* Ga2Ru2YB [#123], Au(Ru) defect, site fraction 1/8: r2SCAN unit-cell edge length a 4.152 Å, c lattice constant 5.502 Å, average nearest-neighbor distance at the 2-coordinate dopant site 2.147 Å, atomic volume change ΔΩ/Ω_0 1.395 %
* InGeO3 [#162], As(Ge) defect, site fraction 1/6: r2SCAN unit-cell edge length a 5.351 Å, c lattice constant 6.059 Å, average nearest-neighbor distance at the 3-coordinate dopant site 1.761 Å, atomic volume change ΔΩ/Ω_0 2.538 %
* Sn2Ni4YLa [#187], Fe(Ni) defect (next to 1 La, 4 Ni, 3 Sn and 3 Y), site fraction 1/16: PBEsol unit-cell edge length a 4.335 Å, c lattice constant 8.927 Å, average nearest-neighbor distance at the 11-coordinate dopant site 2.823 Å, atomic volume change ΔΩ/Ω_0 0.325 %
* In3Ga2AlSb6 [P-4m2]: r2SCAN unit-cell edge length a 4.489 Å, c lattice constant 19.07 Å